Relaxed structures from a DFT study of an O vacancy near the interface of ZrO2/SiO2 on Si(001)

They can include metastable forms and reference structures, such as a clean host or a free molecule. Learned potentials proposed many of the starting structures, and made any amorphous part.

A periodic cell (H4O129Si122Zr33, charge +1, net moment 1 μB), relaxed in r2SCAN:
288
Lattice="10.8885 0 0 0 10.8885 0 1.0815 -0.3679 38.1182" pbc="T T T"
O 2.878 2.746 0.123
O 8.322 8.113 0.199
Si 4.04 3.886 0.321
Si 9.463 9.271 0.293
Si 1.621 1.744 0.428
Si 2.01 7.064 0.413
Si 4.113 9.391 0.436
Si 7.214 6.968 0.527
Si 7.513 1.812 0.631
Si 9.189 3.584 0.629
Si 2.844 0.063 1.631
Si 0.248 8.161 1.573
Si 8.492 0.023 1.748
Si 5.677 2.805 1.692
Si 8.325 5.392 1.829
Si 3.032 5.48 1.758
Si 5.642 8.199 1.762
Si 0.121 2.771 1.861
Si 4.277 1.391 3.005
Si 9.796 6.806 3.03
Si 1.542 9.548 3.022
Si 1.565 4.165 3.098
Si 7.038 9.577 3.074
Si 9.801 1.306 3.213
Si 6.939 4.12 3.194
Si 4.355 6.817 3.16
Si 5.638 0.038 4.41
Si 2.934 2.749 4.406
Si 2.922 8.204 4.412
Si 8.411 8.176 4.399
Si 0.268 -0.039 4.52
Si 8.363 2.715 4.465
Si 0.224 5.5 4.471
Si 5.656 5.481 4.568
Si 1.614 1.384 5.82
Si 6.992 1.373 5.808
Si 4.259 4.092 5.83
Si 9.741 4.102 5.805
Si 7.067 6.849 5.839
Si 1.579 6.857 5.81
Si 9.744 9.51 5.821
Si 4.293 9.556 5.792
Si 8.371 0.008 7.142
Si 2.959 0.029 7.191
Si 0.221 2.74 7.163
Si 5.646 2.74 7.165
Si 2.919 5.484 7.164
Si 8.401 5.46 7.195
Si 0.214 8.171 7.191
Si 5.669 8.204 7.169
Si 9.723 1.372 8.507
Si 1.57 4.128 8.522
Si 7.005 4.093 8.528
Si 4.301 6.82 8.524
Si 1.576 9.539 8.53
Si 7.036 9.559 8.534
Si 4.323 1.391 8.554
Si 9.752 6.819 8.567
Si 5.702 0.036 9.9
Si 11.063 -0.01 9.862
Si 8.353 2.718 9.884
Si 2.962 2.796 9.867
Si 5.655 5.457 9.894
Si 11.105 5.454 9.916
Si 2.956 8.19 9.889
Si 8.375 8.189 9.909
Si 1.568 1.393 11.106
Si 9.69 4.096 11.228
Si 4.36 9.547 11.229
Si 7.033 1.37 11.321
Si 4.323 4.115 11.306
Si 1.59 6.831 11.252
Si 6.996 6.827 11.255
Si 9.711 9.548 11.301
Si 2.974 0.098 12.434
Si 11.066 2.668 12.467
Si 2.97 5.523 12.639
Si 8.347 5.474 12.61
Si 11.114 8.184 12.614
Si 8.334 -0.027 12.732
Si 5.683 2.739 12.693
Si 5.686 8.192 12.664
Si 1.533 4.051 13.749
Si 1.675 9.619 13.777
Si 4.285 1.321 13.968
Si 9.789 1.338 13.965
Si 9.737 6.828 13.973
Si 7.021 4.132 14.063
Si 4.26 6.925 14.079
Si 7.003 9.494 14.191
Si 2.627 2.524 15.101
Si 10.943 5.196 15.112
Si 0.563 0.195 15.195
Si 8.735 2.985 15.227
Si 3.282 8.776 15.25
Si 5.856 5.775 15.346
Si 5.094 10.408 15.28
Si 8.238 7.86 15.496
O 1.573 1.398 15.658
O 9.852 4.097 15.73
O 7.061 6.776 15.813
H 0.845 5.825 16.194
O 3.062 3.342 16.442
O 8.175 2.215 16.561
O 11.195 10.249 16.592
H 5.367 -0.049 16.682
O 2.484 8.639 16.714
O 5.116 5.409 16.756
O 8.902 8.126 16.989
Si 1.282 9.358 17.553
Si 2.586 3.401 17.983
O 6.474 3.565 17.972
O 10.014 5.937 18.024
Si 7.864 2.74 18.054
O 1.064 4.002 18.104
Si 5.305 4.664 18.163
Si 9.778 7.53 18.224
O 11.221 8.258 18.267
O 2.653 1.919 18.604
O 9.226 3.495 18.558
O 3.819 4.223 18.679
Si 10.501 4.522 18.663
O 1.972 10.262 18.709
O 7.481 1.52 19.02
O 5.92 5.606 19.337
Si 2.053 0.76 19.531
O 9.003 7.771 19.666
O 11.44 1.251 19.936
O 6.635 10.117 20.037
O 10.741 4.78 20.242
Si 7.526 0.576 20.309
O 9.108 0.251 20.542
Si 6.37 5.214 20.841
O 2.935 0.574 20.878
Si 10.39 1.028 21.116
O 7.824 4.577 21.119
Si 9.193 8.025 21.257
Zr 5.955 8.82 21.344
O 5.295 4.157 21.483
O 6.343 6.675 21.569
O 10.374 8.977 21.634
O 7.047 1.249 21.695
O 3.257 5.758 21.744
Zr 9.726 4.484 21.84
O 10.037 2.421 21.939
O 4.11 8.239 21.999
O 9.33 6.622 22.124
O 7.84 8.606 22.069
O 2.854 3.145 22.192
Si 3.903 4.36 22.24
O 1.517 7.648 22.279
O 11.064 0.294 22.407
Si 2.997 7.166 22.479
O 5.328 10.314 22.638
Zr 3.154 1.022 22.783
O 11.309 4.833 23.197
Zr 0.676 9.229 23.208
Zr 7.576 6.651 23.381
O 2.569 9.965 23.369
Zr 6.577 0.86 23.589
O 4.878 1.955 23.674
O 1.625 1.812 23.825
O 3.867 4.572 23.904
O 6.46 5.027 23.904
Zr 10.437 1.54 24.032
O 8.863 4.892 24.002
O 8.416 1.995 24.07
O 5.873 7.627 24.126
Zr 1.858 3.832 24.203
O 3.329 7.177 24.152
Zr 4.42 9.197 24.218
Zr 10.444 6.049 24.787
O 8.737 7.487 24.842
O 11.48 7.856 24.812
O 10.66 10.614 24.855
O 6.238 10.145 24.962
Zr 7.528 3.63 25.093
Zr 5.013 5.936 25.073
O 3.712 0.307 25.212
O 10.99 3.103 25.317
O 6.583 1.681 25.623
O 1.385 5.469 25.561
Zr 4.539 2.211 25.813
O 2.713 3.042 25.995
O 5.609 4.028 26.024
Zr 2.139 7.29 26.177
O 3.718 8.737 26.153
O 6.711 6.303 26.405
O 8.6 9.795 26.615
O 3.773 5.994 26.679
O 9.806 6.038 26.684
Zr 6.792 -0.212 26.84
Zr 8.307 7.621 26.845
Zr 10.527 10.404 26.921
O 8.019 3.754 27.004
O 1.303 9.131 27.05
Zr 3.044 10.457 27.041
O 1.487 0.799 27.062
O 9.946 1.473 27.119
Zr 0.943 2.755 27.2
O 4.741 0.874 27.469
O 6.489 8.837 27.683
Zr 6.506 4.942 27.954
O 10.007 8.007 28.109
O 1.868 6.822 28.25
O 7.273 1.179 28.288
O 10.4 3.947 28.299
Zr 8.916 2.497 28.491
O 4.923 3.642 28.514
O 2.22 3.741 28.492
O 8.051 6.223 28.635
Zr 3.359 5.416 28.68
Zr 9.993 5.911 28.825
O 5.226 6.359 28.998
O 2.785 9.658 29.059
O 10.582 10.379 29.065
Zr 11.714 8.557 29.177
Zr 5.586 1.886 29.297
O 7.353 3.596 29.513
Zr 5.807 8.289 29.526
O 11.633 1.897 29.633
O 5.458 10.494 29.834
O 3.719 1.477 29.98
O 11.027 6.98 30.287
Zr 2.329 2.888 30.403
O 9.085 1.86 30.462
O 3.055 4.921 30.636
O 7.409 8.174 30.563
Zr 3.656 10.342 30.682
Zr 10.814 0.5 30.822
O 9.624 4.611 30.925
O 4.45 8.441 31.049
O 11.72 9.416 31.13
O 5.8 2.667 31.329
Zr 7.949 3.357 31.425
O 2.022 0.897 31.799
O 1.117 3.627 31.966
Si 7.672 8.386 32.138
Si 10.61 4.439 32.194
O 7.13 4.965 32.275
O 2.408 7.188 32.409
O 9.15 7.909 32.447
Zr 11.152 7.853 32.366
O 9.636 0.357 32.543
O 7.331 9.932 32.497
Zr 2.535 5.139 32.693
O 11.216 5.78 32.833
O 7.242 1.642 32.92
Si 5.629 2.184 32.869
O 3.304 9.877 32.885
O 4.381 1.172 33.005
O 6.488 7.565 32.966
Si 8.176 0.241 33.178
Si 2.855 0.523 33.162
O 9.73 3.511 33.243
O 4.742 5.882 33.172
Zr 4.069 7.929 33.151
Si 6.38 5.918 33.32
O 5.478 3.304 34.044
O 11.185 8.731 34.145
O 2.039 0.805 34.486
O 2.442 5.172 34.653
O 7.183 5.81 34.726
O 8.064 0.046 34.78
Si 9.955 3.384 34.917
O 3.4 7.592 34.998
O 11.479 2.829 35.244
O 8.736 2.453 35.398
O 9.261 7.434 35.432
O 3.465 2.628 35.509
O 9.619 4.863 35.453
Si 1.967 1.966 35.633
Si 5.08 2.865 35.604
Si 10.746 8.129 35.579
Si 8.49 6.03 35.687
Si 2.435 6.437 35.663
Si 7.734 1.242 35.827
O 6.127 1.593 35.758
O 11.813 6.964 35.914
O 5.438 3.871 36.825
O 10.802 9.219 36.804
O 1.895 1.264 37.085
O 2.863 5.892 37.126
O 7.886 5.964 37.185
O 8.125 0.793 37.299
H 5.841 9.589 37.338
H 10.719 3.621 37.397
O 4.107 7.892 38.069

A periodic cell (H4O129Si122Zr33, charge +1, net moment 1 μB), relaxed in r2SCAN:
288
Lattice="10.8885 0 0 0 10.8885 0 1.0815 -0.3679 38.1182" pbc="T T T"
O 2.841 2.733 0.185
O 8.32 8.118 0.244
Si 4.019 3.86 0.271
Si 9.467 9.269 0.274
Si 1.584 1.724 0.419
Si 2.004 7.044 0.382
Si 4.103 9.389 0.425
Si 7.204 6.97 0.513
Si 7.491 1.806 0.552
Si 9.175 3.584 0.608
Si 2.827 0.053 1.633
Si 0.245 8.145 1.569
Si 8.473 0.03 1.716
Si 5.666 2.79 1.665
Si 3.027 5.46 1.74
Si 8.309 5.381 1.823
Si 5.63 8.197 1.761
Si 0.092 2.764 1.863
Si 4.269 1.383 2.985
Si 9.784 6.794 3.014
Si 1.529 9.534 3.015
Si 1.555 4.155 3.077
Si 4.337 6.806 3.141
Si 7.033 9.578 3.053
Si 9.771 1.299 3.201
Si 6.918 4.105 3.175
Si 5.628 0.032 4.403
Si 2.924 2.739 4.398
Si 2.909 8.192 4.412
Si 8.4 8.17 4.39
Si 8.342 2.709 4.465
Si 0.211 5.487 4.464
Si 0.247 10.84 4.51
Si 5.638 5.469 4.557
Si 1.599 1.373 5.805
Si 6.977 1.363 5.804
Si 4.246 4.082 5.822
Si 9.729 4.092 5.796
Si 1.566 6.844 5.802
Si 7.053 6.839 5.822
Si 4.284 9.547 5.781
Si 9.732 9.5 5.814
Si 8.358 -0.003 7.144
Si 2.946 0.019 7.186
Si 0.21 2.729 7.162
Si 5.632 2.731 7.168
Si 2.907 5.471 7.166
Si 8.388 5.452 7.191
Si 5.659 8.193 7.166
Si 11.09 8.16 7.191
Si 9.712 1.362 8.504
Si 1.558 4.115 8.521
Si 6.996 4.084 8.525
Si 4.292 6.81 8.519
Si 1.567 9.529 8.524
Si 7.024 9.546 8.532
Si 4.309 1.38 8.55
Si 9.74 6.809 8.563
Si 5.689 0.026 9.905
Si 11.053 -0.02 9.865
Si 8.344 2.708 9.89
Si 2.95 2.784 9.875
Si 5.645 5.447 9.899
Si 11.094 5.444 9.921
Si 2.947 8.181 9.892
Si 8.364 8.176 9.916
Si 1.558 1.379 11.109
Si 9.681 4.085 11.232
Si 4.352 9.533 11.231
Si 7.022 1.359 11.323
Si 4.315 4.104 11.309
Si 1.582 6.821 11.251
Si 6.987 6.814 11.261
Si 9.702 9.537 11.302
Si 2.964 0.085 12.447
Si 11.059 2.655 12.481
Si 2.961 5.514 12.647
Si 8.336 5.457 12.627
Si 11.106 8.172 12.62
Si 8.325 -0.039 12.739
Si 5.675 2.729 12.704
Si 5.679 8.181 12.677
Si 1.527 4.044 13.754
Si 1.666 9.603 13.783
Si 4.277 1.31 13.974
Si 9.781 1.322 13.969
Si 9.732 6.814 13.975
Si 7.009 4.116 14.08
Si 4.249 6.918 14.086
Si 6.999 9.483 14.199
Si 2.622 2.52 15.119
Si 10.94 5.185 15.127
Si 0.556 0.179 15.214
Si 8.727 2.961 15.251
Si 3.273 8.77 15.269
Si 5.092 10.402 15.291
Si 5.843 5.765 15.37
Si 8.243 7.847 15.513
O 1.562 1.39 15.644
O 9.846 4.082 15.715
O 7.059 6.765 15.798
H 0.846 5.816 16.202
O 3.057 3.332 16.451
O 8.184 2.185 16.576
O 11.198 10.237 16.602
H 5.371 -0.052 16.689
O 2.481 8.637 16.723
O 5.098 5.425 16.772
O 8.911 8.105 16.99
Si 1.283 9.354 17.585
O 6.487 3.58 17.912
Si 2.588 3.386 18.007
O 10.025 5.921 18.014
Si 7.862 2.736 18.072
O 1.068 3.991 18.104
Si 5.313 4.661 18.179
Si 9.781 7.509 18.244
O 11.223 8.243 18.268
O 9.233 3.486 18.544
O 2.661 1.899 18.606
O 3.83 4.206 18.681
Si 10.506 4.513 18.689
O 1.979 10.26 18.721
O 7.438 1.542 19.044
O 5.94 5.589 19.344
Si 2.069 0.755 19.57
O 8.995 7.752 19.662
O 0.567 1.25 19.947
O 6.637 10.115 20.038
Si 7.525 0.573 20.325
O 10.748 4.776 20.253
O 9.118 0.263 20.491
O 2.953 0.569 20.903
Si 6.395 5.215 20.86
Si 10.387 1.026 21.118
O 7.847 4.567 21.107
Si 9.208 8.021 21.259
Zr 5.973 8.833 21.38
O 5.316 4.162 21.495
O 6.377 6.683 21.566
O 10.412 8.963 21.577
O 7.076 1.228 21.721
O 3.278 5.754 21.74
O 10.035 2.42 21.932
Zr 9.739 4.479 21.877
O 4.126 8.236 21.962
O 9.341 6.62 22.121
O 7.874 8.62 22.078
O 2.887 3.137 22.209
Si 3.924 4.362 22.26
O 1.538 7.646 22.257
O 11.031 0.278 22.408
Si 3.018 7.168 22.468
O 5.327 10.33 22.655
Zr 3.19 1.02 22.83
O 11.326 4.822 23.206
Zr 0.683 9.215 23.193
Zr 7.602 6.661 23.4
O 2.57 9.953 23.369
Zr 6.592 0.863 23.63
O 4.909 1.975 23.701
O 1.626 1.799 23.813
O 3.879 4.589 23.914
O 6.488 5.035 23.915
Zr 10.44 1.528 24.045
O 8.88 4.881 23.997
O 8.425 1.999 24.084
O 3.35 7.191 24.138
O 5.894 7.64 24.115
Zr 1.876 3.82 24.221
Zr 4.431 9.207 24.237
Zr 10.446 6.021 24.828
O 11.482 7.831 24.785
O 10.65 10.596 24.84
O 8.746 7.469 24.87
O 6.253 10.147 24.978
Zr 7.54 3.627 25.129
Zr 5.045 5.942 25.081
O 3.732 0.308 25.183
O 10.996 3.095 25.322
O 1.399 5.461 25.573
O 6.607 1.676 25.657
Zr 4.56 2.21 25.865
O 2.724 3.022 25.991
O 5.617 4.023 26.026
Zr 2.152 7.297 26.146
O 3.737 8.738 26.152
O 6.716 6.284 26.439
O 3.78 5.994 26.65
O 8.605 9.766 26.641
O 9.794 6.002 26.708
Zr 6.803 -0.22 26.878
Zr 8.314 7.596 26.888
Zr 10.527 10.408 26.915
O 1.486 0.785 27.008
O 8.017 3.745 27.037
O 1.303 9.115 27.02
Zr 3.047 10.456 27.036
O 9.933 1.462 27.13
Zr 0.933 2.738 27.221
O 4.737 0.855 27.48
O 6.485 8.831 27.71
Zr 6.522 4.903 28.001
O 10.001 7.948 28.145
O 1.912 6.842 28.219
O 7.282 1.141 28.332
O 10.403 3.931 28.307
O 4.924 3.631 28.525
O 2.238 3.756 28.455
Zr 8.921 2.473 28.562
Zr 3.381 5.44 28.638
O 8.04 6.183 28.685
Zr 9.978 5.868 28.887
O 5.221 6.369 29.009
O 2.825 9.662 29.026
O 10.622 10.333 29.028
Zr 0.858 8.519 29.145
Zr 5.624 1.888 29.394
O 11.699 1.898 29.518
O 7.32 3.478 29.56
Zr 5.789 8.309 29.552
O 5.439 10.518 29.864
O 3.705 1.506 30.011
Zr 2.304 2.913 30.344
O 11.072 6.947 30.285
O 9.203 1.828 30.468
O 2.985 4.973 30.575
O 7.4 8.188 30.567
Zr 3.625 10.367 30.69
Zr 10.848 0.473 30.776
O 9.645 4.578 30.934
O 4.441 8.479 31.086
O 0.94 9.362 31.071
O 5.747 2.666 31.411
Zr 7.891 3.274 31.583
O 1.897 0.888 31.757
O 1.178 3.636 31.96
Si 7.709 8.424 32.135
Si 10.658 4.452 32.179
O 7.138 5.017 32.263
Zr 11.171 7.858 32.328
O 2.451 7.217 32.439
O 9.173 7.875 32.42
O 9.853 0.098 32.496
O 7.435 9.975 32.478
Si 4.592 2.916 32.61
Zr 2.632 5.174 32.648
O 7.76 1.729 32.806
O 11.279 5.799 32.799
O 3.274 9.942 32.897
O 4.111 1.375 33.035
O 6.518 7.627 32.988
Si 8.366 0.269 33.105
O 4.756 5.97 33.137
Si 2.711 0.562 33.152
Zr 4.081 8.012 33.171
O 9.816 3.568 33.287
Si 6.402 5.972 33.3
O 5.359 3.437 34.018
O 11.223 8.708 34.139
O 1.874 0.798 34.486
O 2.459 5.184 34.621
O 8.211 0.088 34.729
O 7.185 5.849 34.727
Si 9.987 3.441 34.939
O 3.409 7.613 35.027
O 11.498 2.893 35.329
O 3.456 2.547 35.548
O 8.781 2.523 35.465
Si 5.075 2.849 35.511
O 9.638 4.917 35.492
O 9.262 7.471 35.459
Si 1.938 1.947 35.637
Si 2.44 6.438 35.635
Si 10.766 8.126 35.56
Si 7.769 1.276 35.727
O 6.169 1.628 35.663
Si 8.49 6.062 35.674
O 11.821 6.96 35.943
O 5.404 3.821 36.801
O 10.818 9.212 36.806
O 1.861 1.231 37.1
O 2.868 5.875 37.108
O 8.088 0.804 37.24
O 7.869 5.992 37.181
H 5.832 9.592 37.334
H 10.757 3.674 37.417
O 4.099 7.885 38.084

A periodic cell (H4O129Si122Zr33), relaxed in r2SCAN:
288
Lattice="10.8885 0 0 0 10.8885 0 1.0815 -0.3679 38.1182" pbc="T T T"
O 2.876 2.749 0.149
O 8.322 8.121 0.222
Si 4.04 3.888 0.322
Si 9.469 9.273 0.293
Si 1.615 1.746 0.422
Si 2.01 7.06 0.407
Si 4.115 9.391 0.44
Si 7.218 6.967 0.524
Si 7.52 1.812 0.619
Si 9.194 3.586 0.628
Si 2.841 0.064 1.629
Si 0.251 8.159 1.573
Si 8.495 0.025 1.747
Si 5.681 2.802 1.685
Si 8.327 5.391 1.83
Si 3.032 5.48 1.76
Si 5.644 8.196 1.763
Si 0.12 2.769 1.865
Si 4.279 1.39 3.001
Si 9.798 6.804 3.03
Si 1.543 9.546 3.022
Si 1.567 4.164 3.099
Si 7.041 9.576 3.072
Si 9.8 1.305 3.217
Si 6.94 4.115 3.192
Si 4.355 6.816 3.161
Si 5.638 0.035 4.408
Si 2.936 2.746 4.404
Si 2.922 8.203 4.413
Si 8.412 8.174 4.398
Si 0.269 -0.042 4.52
Si 8.362 2.713 4.467
Si 0.224 5.497 4.471
Si 5.656 5.478 4.566
Si 1.615 1.381 5.819
Si 6.991 1.37 5.808
Si 4.26 4.089 5.831
Si 9.741 4.099 5.806
Si 7.067 6.846 5.837
Si 1.579 6.855 5.81
Si 9.744 9.507 5.822
Si 4.293 9.554 5.793
Si 8.37 0.004 7.142
Si 2.959 0.026 7.191
Si 0.221 2.736 7.163
Si 5.645 2.736 7.166
Si 2.918 5.48 7.164
Si 8.4 5.457 7.195
Si 0.213 8.167 7.191
Si 5.668 8.2 7.168
Si 9.722 1.368 8.508
Si 1.569 4.124 8.523
Si 7.005 4.089 8.529
Si 4.301 6.817 8.524
Si 1.576 9.536 8.531
Si 7.035 9.555 8.535
Si 4.322 1.387 8.555
Si 9.752 6.816 8.568
Si 5.7 0.032 9.9
Si 11.061 -0.014 9.862
Si 8.352 2.714 9.884
Si 2.961 2.792 9.868
Si 11.103 5.449 9.917
Si 5.653 5.452 9.894
Si 2.955 8.186 9.889
Si 8.373 8.184 9.91
Si 1.566 1.388 11.107
Si 9.688 4.091 11.23
Si 4.359 9.542 11.231
Si 7.031 1.365 11.322
Si 4.322 4.111 11.307
Si 1.589 6.826 11.253
Si 6.995 6.822 11.257
Si 9.71 9.543 11.301
Si 2.972 0.093 12.435
Si 11.064 2.662 12.469
Si 2.967 5.518 12.641
Si 8.343 5.466 12.613
Si 11.112 8.178 12.614
Si 8.332 -0.033 12.732
Si 5.681 2.734 12.695
Si 5.684 8.186 12.665
Si 1.531 4.046 13.751
Si 1.672 9.613 13.777
Si 4.281 1.317 13.97
Si 9.786 1.332 13.965
Si 9.734 6.822 13.973
Si 7.016 4.126 14.069
Si 4.257 6.921 14.083
Si 7.002 9.488 14.192
Si 2.623 2.519 15.107
Si 10.94 5.189 15.114
Si 0.558 0.186 15.196
Si 8.73 2.974 15.233
Si 3.279 8.774 15.253
Si 5.093 10.403 15.279
Si 5.85 5.768 15.354
Si 8.238 7.853 15.499
O 1.568 1.39 15.651
O 9.848 4.089 15.722
O 7.058 6.77 15.809
H 0.843 5.819 16.195
O 3.053 3.332 16.448
O 8.177 2.199 16.562
O 11.193 10.242 16.591
H 5.367 -0.054 16.681
O 2.483 8.641 16.715
O 5.107 5.41 16.76
O 8.903 8.118 16.986
Si 1.279 9.357 17.562
O 6.469 3.559 17.942
Si 2.577 3.392 17.994
O 10.012 5.93 18.018
Si 7.858 2.732 18.058
O 1.057 3.998 18.103
Si 5.303 4.656 18.168
Si 9.775 7.521 18.23
O 11.221 8.248 18.26
O 9.22 3.491 18.547
O 2.64 1.91 18.612
O 3.816 4.213 18.678
Si 10.494 4.518 18.675
O 1.967 10.262 18.712
O 7.462 1.519 19.023
O 5.926 5.589 19.337
Si 2.048 0.754 19.555
O 8.998 7.768 19.66
O 11.434 1.239 19.951
O 6.625 10.112 20.038
O 10.733 4.776 20.246
Si 7.515 0.57 20.316
O 9.101 0.253 20.529
O 2.934 0.568 20.891
Si 6.372 5.21 20.851
Si 10.376 1.025 21.131
O 7.824 4.564 21.112
Si 9.194 8.024 21.257
Zr 5.951 8.824 21.367
O 5.29 4.16 21.487
O 6.354 6.678 21.559
O 10.387 8.97 21.61
O 7.043 1.244 21.699
O 3.253 5.752 21.743
O 10.029 2.423 21.939
Zr 9.723 4.477 21.86
O 4.099 8.234 21.951
O 9.325 6.619 22.114
O 7.85 8.613 22.07
O 2.86 3.136 22.199
Si 3.899 4.358 22.252
O 1.512 7.641 22.274
O 11.03 0.286 22.424
Si 2.996 7.168 22.469
O 5.31 10.325 22.643
Zr 3.165 1.021 22.807
O 11.309 4.821 23.199
Zr 0.671 9.222 23.21
Zr 7.579 6.659 23.39
O 2.561 9.956 23.362
Zr 6.577 0.861 23.604
O 4.887 1.969 23.678
O 1.62 1.801 23.823
O 3.86 4.576 23.911
O 6.458 5.035 23.895
O 8.863 4.893 23.994
Zr 10.435 1.531 24.069
O 8.415 1.994 24.068
O 3.339 7.189 24.135
O 5.873 7.645 24.101
Zr 1.854 3.823 24.225
Zr 4.41 9.206 24.229
Zr 10.449 6.048 24.793
O 8.745 7.489 24.837
O 11.48 7.852 24.806
O 10.658 10.6 24.86
O 6.235 10.148 24.961
Zr 7.519 3.634 25.089
Zr 5.01 5.948 25.073
O 3.713 0.31 25.189
O 10.997 3.097 25.335
O 6.586 1.683 25.626
O 1.393 5.471 25.552
Zr 4.541 2.214 25.825
O 2.715 3.03 26.005
O 5.6 4.033 26.02
O 3.718 8.746 26.149
Zr 2.141 7.286 26.192
O 6.718 6.3 26.385
O 8.592 9.792 26.602
O 3.78 6.024 26.669
O 9.816 6.04 26.682
Zr 6.788 -0.218 26.85
Zr 8.307 7.621 26.849
Zr 10.518 10.388 26.936
O 1.48 0.783 27.032
O 8.019 3.758 26.987
O 1.305 9.127 27.045
Zr 3.038 10.458 27.042
O 9.937 1.46 27.11
Zr 0.951 2.739 27.249
O 4.739 0.868 27.459
O 6.493 8.828 27.679
Zr 6.498 4.941 27.952
O 10.002 8.024 28.1
O 1.85 6.826 28.241
O 7.277 1.165 28.286
O 10.383 3.949 28.303
Zr 8.908 2.495 28.476
O 4.9 3.646 28.526
O 2.192 3.792 28.479
O 8.054 6.228 28.619
Zr 3.371 5.416 28.706
Zr 9.996 5.912 28.827
O 5.254 6.367 28.989
O 2.79 9.663 29.046
O 10.595 10.384 29.063
Zr 0.832 8.558 29.176
Zr 5.589 1.89 29.304
O 7.338 3.595 29.491
Zr 5.822 8.29 29.534
O 11.676 1.886 29.564
O 5.464 10.486 29.827
O 3.73 1.471 29.984
O 11.016 6.992 30.29
O 9.116 1.894 30.447
Zr 2.373 2.931 30.41
O 3.038 5.015 30.649
O 7.433 8.182 30.56
Zr 3.658 10.341 30.678
Zr 10.857 0.543 30.804
O 9.582 4.648 30.913
O 4.452 8.435 31.041
O 11.741 9.427 31.12
O 5.788 2.683 31.321
Zr 7.933 3.358 31.409
O 2.035 0.902 31.803
O 1.059 3.63 31.909
Si 7.692 8.401 32.136
Si 10.578 4.461 32.17
O 7.126 4.963 32.279
O 2.386 7.185 32.412
Zr 11.174 7.862 32.357
O 9.644 0.396 32.527
O 9.169 7.934 32.458
O 7.346 9.95 32.485
Zr 2.504 5.082 32.684
O 11.192 5.785 32.832
O 7.234 1.663 32.908
Si 5.608 2.206 32.861
O 3.301 9.873 32.878
O 4.414 1.14 33.04
O 6.515 7.574 32.961
Zr 4.04 7.902 33.135
Si 8.183 0.269 33.153
Si 2.871 0.525 33.159
O 9.715 3.528 33.238
O 4.763 5.891 33.204
Si 6.393 5.933 33.319
O 5.49 3.306 34.059
O 11.206 8.734 34.154
O 2.055 0.805 34.489
O 2.438 5.159 34.665
O 7.206 5.817 34.726
O 8.074 0.071 34.762
Si 9.96 3.396 34.9
O 3.389 7.597 35.01
O 11.48 2.829 35.239
O 8.743 2.475 35.411
O 3.475 2.625 35.535
O 9.64 4.872 35.462
O 9.272 7.445 35.45
Si 1.973 1.971 35.623
Si 5.088 2.868 35.606
Si 10.763 8.131 35.578
Si 8.508 6.036 35.681
Si 2.436 6.43 35.655
Si 7.746 1.254 35.817
O 6.139 1.604 35.792
O 11.817 6.963 35.943
O 5.436 3.876 36.836
O 10.809 9.221 36.812
O 1.889 1.276 37.086
O 2.867 5.888 37.129
O 7.901 5.964 37.186
O 8.15 0.789 37.289
H 5.847 9.591 37.346
H 10.738 3.629 37.404
O 4.11 7.892 38.081
